Simulation summary

ordered Hf0.5Zr0.25Ti0.25O2 (P2/m), uniaxial strain ε = +0.5% along [001] by GGA-PBEsol => lattice constant a 4.742 Å, lattice constant b 3.157 Å, lattice constant c 9.577 Å, density 7.229 g/cm³, mean distance to the nearest neighbour 2.028 Å, shortest distance from Hf to its first shell of neighbours 2.060 Å
RuIrSi4 (ruthenium iridium silicide) (P4/mmm), biaxially strained by -1% in the (110) plane by GGA-PBE => lattice constant a 3.916 Å, lattice constant c 6.024 Å, density 7.293 g/cm³, mean distance to the nearest neighbour 2.464 Å, shortest distance from Ru to its first shell of neighbours 2.460 Å, longest distance from Ru to its first shell of neighbours 2.460 Å